Computed values

Compound & Space group & System & Functional & Remark & Electron affinity χ [eV] & experiment \\
\hline
rock-salt lithium iodide & - & (110) slab, 4.2 Å thick & GGA-PBEsol & - & 2.13 & LiI (Fm-3m): electron affinity = 1.4 eV \\
RbAu$_{2}$AsS$_{4}$ & I222, #23 & (100) slab, 9.3 Å thick & GAM & - & 3.85 & - \\
CuPt-ordered GaP$_{0.5}$As$_{0.5}$ & - & (11$\bar{2}$0) slab, 7.8 Å thick & GGA-PBEsol & - & 4.13 & - \\
Ag$_{2}$B$_{2}$SSe$_{3}$ & C2, #5 & (100) slab, 13.5 Å thick & GGA-PBEsol & - & 4.05 & - \\
RbTiSe2 & C2/c & (001) surface, 11.0 Å film & HSE & - & 3.75 & - \\
Mg$_{2}$Pb$_{2}$Se$_{3}$Te & P1, #1 & (010) slab, 4.2 Å thick & LDA & - & 3.34 & - \\
B$_{5}$N$_{4}$P & I$\bar{4}$, #82 & (100) slab, 9.0 Å thick & GGA-PBEsol & - & 3.84 & - \\
Bi$_{2}$Sb$_{4}$SeTe$_{8}$ & - & 2D form & r2SCAN+D3(BJ)-ATM & doubtful & 4.28 & - \\
Hf$_{3}$Zr$_{2}$SSe$_{9}$ & Cm, #8 & 2D form, 2 monolayers & HSE06+D3 & - & 4.94 & - \\
Cu$_{2}$ZrS$_{3}$ & - & point defect V$_{S}$[0] (next to 2 Cu and 2 Zr) in a sheet, 36-atom simulation cell & HISS & doubtful & 4.44 & - \\
In2GaNSb2 & P3m1 & (11-20) surface, 6.2 Å film & GGA-PBEsol & - & 4.50 & - \\
MgPb2Sn2Se5 & Imm2 & (010) surface, 12.0 Å film & BLYP & - & 3.20 & - \\